DFT results

La2Co2NiPt (space group Imm2) by GAM (remark: doubtful: it includes the strain energy of another functional's geometry) → E_rel (reference: Pmma ordering, 0% unlike pairs) -28.05 meV atom⁻¹